Calculated properties

| compound | symmetry | case | functional | remark | result |
|---|---|---|---|---|---|
| copper aluminum fluoride CuAlF6 | No. 148 | - | PBEsol+DMFT | - | largest paramagnetic-state d-shell local moment at long times 1.802 μB; largest instantaneous d-shell magnetic moment 1.848 μB |
| scandium manganese aluminum silicide Sc3MnAl3Si2 | No. 157 | germanium replacing silicon, 1/6 substitution | PBEsol+DMFT | not the ground state | largest paramagnetic-state d-shell local moment at long times 1.951 μB; largest instantaneous d-shell magnetic moment 2.574 μB |
| Fe-Co-Pt-Ni compound Fe6Co3Pt4Ni3 | No. 65 | chromium replacing iron (next to 2 Co, 4 Fe, 2 Ni and 4 Pt), 1/12 substitution | PBEsol+DMFT | - | largest paramagnetic-state d-shell local moment at long times 3.485 μB; largest instantaneous d-shell magnetic moment 3.752 μB |
| Hf2TaS4Te2 | P3m1 | V substituting for Ta, 1 in 4 | PBEsol+DMFT | - | largest paramagnetic-state d-shell local moment at long times 2.686 μB; largest instantaneous d-shell magnetic moment 2.953 μB |
| copper chromium selenide CuCr5Se8 | No. 119 | - | PBEsol+DMFT | - | largest paramagnetic-state d-shell local moment at long times 3.927 μB; largest instantaneous d-shell magnetic moment 4.080 μB |
| ferrite (Fe) | - | substitutional palladium atom, Pd doping level: 6.25% | PBEsol+DMFT | - | largest paramagnetic-state d-shell local moment at long times 2.118 μB; largest instantaneous d-shell magnetic moment 2.525 μB |
| vanadium rhodium arsenide VRhAs | - | (100)-cut slab, roughly 12 angstroms thick | PBEsol+DMFT | - | largest paramagnetic-state d-shell local moment at long times 1.033 μB; largest instantaneous d-shell magnetic moment 2.150 μB; quasiparticle mass enhancement 1.730 |
| W-Rh compound WRh | No. 123 | (110) face, 7.7 Å thin film | PBEsol+DMFT | - | largest paramagnetic-state d-shell local moment at long times 0.086 μB; largest instantaneous d-shell magnetic moment 1.274 μB; quasiparticle mass enhancement 1.057 |
| La-Ir-Co-Ni compound La18Ir3Co2Ni | No. 2 | - | PBEsol+DMFT | - | largest paramagnetic-state d-shell local moment at long times 0.081 μB; largest instantaneous d-shell magnetic moment 1.398 μB; quasiparticle mass enhancement 1.020 |
| MAX-phase Mo2GaC | - | gold replacing molybdenum, 1/16 substitution | PBEsol+DMFT | - | largest paramagnetic-state d-shell local moment at long times 0.116 μB; largest instantaneous d-shell magnetic moment 1.749 μB |
| La4AgPdNi6As8 | I-42m | - | PBEsol+DMFT | - | largest paramagnetic-state d-shell local moment at long times 0.128 μB; largest instantaneous d-shell magnetic moment 0.997 μB; quasiparticle mass enhancement 1.265 |
| Fe-Co-Al compound FeCoAl2 | No. 141 | nickel replacing iron, Ni doping level: 12.5% | PBEsol+DMFT | - | largest paramagnetic-state d-shell local moment at long times 0.509 μB; largest instantaneous d-shell magnetic moment 1.664 μB |